Calculated properties

According to DFT-r2SCAN, Si3N4 (space group P63/m) (β-Si3N4-type structure, in shear on (01-10) along [2-1-10], other stresses relaxed) (remark: this method missed its lab check) has a normalized ideal shear strength τ_max/G of 0.178.
According to HSE06 on r2SCAN geometries, a Zn atom (bonded to 4 O at 1.92 to 2.02 Å) in amorphous oxide of In and Zn in the atomic ratio 1:5 (pristine, quenched model 2) (remark: such values missed their lab check; a learned potential made the glass) has a ⁶⁷Zn quadrupole coupling constant (C_Q) of 14.5 MHz.
According to DFT-PBEsol, a substitutional niobium dopant (NbW) in tungsten (remark: this method missed its lab check) has a ΔE^f (hydrostatic, ΔV/V_0 = -1.5%) of 44 meV, a ΔE^f (hydrostatic, ΔV/V_0 = +1.5%) of -45 meV, a formation energy shift under -2% in-plane biaxial strain on (110) of 65 meV, a formation energy shift under +2% in-plane biaxial strain on (110) of -75 meV, a ΔE_f at -1% strain under uniaxial stress along [100] of 14 meV and a ΔE_f at +1% strain under uniaxial stress along [100] of -12 meV.
At the DFT-r2SCAN level, a Ga atom (bonded to 4 O; 3.09 Å from the defect) at an O vacancy (charge +2; the missing O was bonded to 1 Ga and 2 Zn; nearest metals Zn at 2.3 Å, Zn at 2.6 Å, Zn at 2.7 Å, Zn at 2.7 Å and Ga at 3.1 Å) in amorphous Ga-Zn oxide (Ga:Zn = 1:5) (remark: not checked against measurements; a learned potential made the glass; includes a lasting rearrangement of the glass; without the cell's charged background, about 0.2 eV higher per unit of positive charge; with the core hole its sign may differ) shows an initial-state Ga 1s core-level binding energy shift relative to the Ga average in the defect-free film of 0.67 eV and an initial-state chemical shift of the Ga 1s XPS binding energy from the same atom's defect-free value of 0.88 eV.